Calculated properties

At the PBE0-D3(BJ)/SMD//B3LYP-D4 with 12 explicit outer waters level, the dissociation of [Co(C₂H₅O₇P₂)(H₂O)₄]⁻ into [Co(C₂H₄O₇P₂)(H₂O)₄]²⁻ and H⁺ in water (ligand, in any protonation state: 1-hydroxyethane-1,1-diphosphonate) (remark: the same calculation in ωB97M-V/SMD missed its lab check; the method's mean absolute error on like measurements is 2.2 log units) shows a pKa at 25 °C of 6.0.
At the ωB97M-V/SMD//B3LYP-D4 with no outer waters and a literature proton hydration energy level, the aqueous equilibrium [Zn(C2H5O7P2)(H2O)4]⁻ ⇌ [Zn(C2H4O7P2)(H2O)3]²⁻ + H2O + H⁺ (ligand, in any protonation state: 1-hydroxyethane-1,1-diphosphonate) (remark: this method missed its lab check; the method's mean absolute error on like measurements is 4.1 log units) shows a pKa at 25 °C of 9.2 and a standard Gibbs energy of reaction at 25 °C of 52.3 kJ/mol.